| Formula | Functional | Remark | n-type barrier height [eV] | p-type barrier height [eV] |
|---|---|---|---|---|
| PdBi2 on β-Ga2O3(001) | r2SCAN with HSE06 band edges | this method failed its lab check | 1.16 | 3.02 |